r2SCAN+rVV10 predicts that the band of the symmetric C-H stretch of CH3 bonded to three Mo (one mode per cell) at the reacting site after the step AlMe2(OiPr) → AlMe(OiPr)* + Me* on bare Mo(110) (1.1 nm² cell) (remark: the product may have lower forms) has a mean internuclear distance r of the bonds taking part in the stretch of 1.121 Å and a Cartesian harmonic force constant k coupling the two atoms along their bond of 23.5 eV/Å².
G0W0@ωB97X-D3(BJ)//ωB97X-D3(BJ) gives gaseous Sn(tBu)(NMe2)3 (name: (tert-butyl)tris(dimethylamido)tin) (remark: not checked against measurements) a vertical ionization energy from occupied level 2 (counted from the HOMO, degenerate levels as one) of 8.6 eV, a vertical ionization energy from occupied level 3 (counted from the HOMO, degenerate levels as one) of 9.7 eV, a vertical ionization energy from occupied level 4 (counted from the HOMO, degenerate levels as one) of 10.9 eV, a vertical ionization energy from occupied level 5 (counted from the HOMO, degenerate levels as one) of 11.2 eV, a vertical ionization energy from occupied level 6 (counted from the HOMO, degenerate levels as one) of 12.0 eV and a vertical ionization energy from occupied level 7 (counted from the HOMO, degenerate levels as one) of 12.7 eV.
r²SCAN gives F on As's site in InAl3As4 in P-43m (an ordered alloy) a QTAIM charge of the F atom with the defect in the +2 charge state of -0.97 e, a QTAIM charge of the F atom with the defect in the 0 charge state of -1.00 e, a QTAIM charge of the F atom with the defect in the -1 charge state of -1.01 e and a QTAIM charge of the F atom with the defect in the -2 charge state of -0.95 e.
r2SCAN+rVV10 predicts that a bilayer of SnSSe (Se-Sn-S from the bottom) on HfSe2 with its upper layer shifted 5/12 of the cell's long diagonal from AbC CbA stacking (sites lettered from the bottom, anions in capitals, strained to a common lattice, AbC AcB is at 1/3) (remark: not checked against measurements) has a total energy relative to the AbC AcB stacking of 10.07 meV per unit cell, an interlayer distance between facing atomic planes of 3.222 Å and an electrostatic potential of the top vacuum region relative to the bottom one of -266.1 mV.